Computed values

According to B2GP-PLYP-D3(BJ)//ωB97X-D3(BJ), gaseous AlMe2(NEtMe) (name: (ethylmethylamido)dimethylaluminium) (remark: not checked against measurements) has an adiabatic ionization energy of 7.61 eV.
According to PBE0-D3(BJ)//ωB97X-D3(BJ), gaseous CH2I (name: iodomethyl radical) has an adiabatic ionization energy of 8.47 eV.
According to B2GP-PLYP-D3(BJ)//ωB97X-D3(BJ), gaseous ZnMeF (name: fluoro(methyl)zinc) (remark: not checked against measurements) has an adiabatic ionization energy of 10.64 eV.
At the B2GP-PLYP-D3(BJ)//ωB97X-D3(BJ) level, gaseous Nb(NH2)5 (name: pentaamidoniobium) (remark: not checked against measurements) shows an adiabatic ionization energy of 7.50 eV, an adiabatic electron affinity of 0.56 eV and an anion vertical detachment energy of 1.07 eV.
According to B2GP-PLYP-D3(BJ)//ωB97X-D3(BJ), gaseous H3PO4 (name: phosphoric acid) (remark: not checked against measurements) has an adiabatic ionization energy of 10.54 eV.
At the PBE0-D3(BJ)//ωB97X-D3(BJ) level, gaseous WF5(OEt) (name: ethoxopentafluorotungsten) (remark: not checked against measurements; the ion is at best metastable) shows an adiabatic ionization energy of 10.70 eV.
According to CCSD(T)//ωB97X-D3(BJ), gaseous Mo(CO)2 (name: dicarbonylmolybdenum) (remark: a large triples correction; a ground state's spin is unsure) has an adiabatic ionization energy of 6.81 eV.
At the r²SCAN-D4//ωB97X-D3(BJ) level, gaseous HI (name: hydrogen iodide) (remark: not checked against measurements) shows an adiabatic ionization energy of 10.25 eV, an adiabatic electron affinity (the anion is in loosely held pieces) of 0.39 eV and an anion vertical detachment energy (the anion is in loosely held pieces) of 2.29 eV.